Computed values

Task: estimate the r²SCAN result for TbRhIn5 (P4/mmm, no. 123).
Answer: elastic stiffness C11 142 GPa, elastic stiffness C12 41.6 GPa, elastic stiffness C13 54.1 GPa, elastic stiffness C33 137 GPa, elastic stiffness C44 38.3 GPa and elastic stiffness C66 34.7 GPa

Q: What does r²SCAN+U give for Cu2CoO3 (Pmmn, no. 59)?
A: The elastic stiffness C44 is 31.4 GPa, the elastic stiffness C55 is 44.0 GPa and the elastic stiffness C66 is 83.9 GPa.

Task: estimate the r²SCAN result for G-phase MnAl12.
Answer: elastic stiffness C11 166 GPa, elastic stiffness C12 39.7 GPa and elastic stiffness C44 66.4 GPa

Task: estimate the r²SCAN+rVV10 result for C6H8Cl2N4S2 (P2_1/c, no. 14).
Answer: elastic stiffness C46 -0.6 GPa

Q: What does r²SCAN give for Sc6MnSb2 (P-62m)?
A: The elastic stiffness C11 is 131 GPa, the elastic stiffness C12 is 43.6 GPa, the elastic stiffness C13 is 46.9 GPa, the elastic stiffness C33 is 85.2 GPa and the elastic stiffness C44 is 53.7 GPa.

Task: estimate the r²SCAN+rVV10 result for C3H6KNO5 (P21/c).
Answer: elastic stiffness C46 0.6 GPa

Q: What does r²SCAN+rVV10 give for BaSn2Bi (Cmcm)?
A: The elastic stiffness C44 is 5.6 GPa, the elastic stiffness C55 is 26.6 GPa and the elastic stiffness C66 is 5.0 GPa.

Q: What does r²SCAN give for RhPtSn (P6_3/mmc, no. 194)?
A: The elastic stiffness C11 is 285 GPa, the elastic stiffness C12 is 221 GPa, the elastic stiffness C13 is 121 GPa, the elastic stiffness C33 is 315 GPa and the elastic stiffness C44 is 24.2 GPa.

Task: estimate the r²SCAN+rVV10 result for BaAu2GeTe2S2 (C2, no. 5).
Answer: elastic stiffness C11 46.2 GPa, elastic stiffness C12 21.3 GPa, elastic stiffness C13 25.5 GPa, elastic stiffness C22 41.1 GPa, elastic stiffness C23 19.7 GPa and elastic stiffness C33 64.3 GPa

Task: estimate the r²SCAN+rVV10 result for BaAl2Cl8 (P2/c, no. 13).
Answer: elastic stiffness C44 8.7 GPa, elastic stiffness C55 4.2 GPa, elastic stiffness C66 3.4 GPa, elastic stiffness C15 -1.4 GPa, elastic stiffness C25 -2.9 GPa and elastic stiffness C35 -2.4 GPa

Q: What does r²SCAN give for BaCo2GeP (I4mm)?
A: The elastic stiffness C11 is 171 GPa, the elastic stiffness C12 is 46.1 GPa, the elastic stiffness C13 is 58.9 GPa, the elastic stiffness C33 is 115 GPa, the elastic stiffness C44 is 54.3 GPa and the elastic stiffness C66 is 74.5 GPa.

Q: What does r²SCAN+rVV10 give for Ni2PtTe6 (C2/m, no. 12)?
A: The elastic stiffness C46 is 7.9 GPa.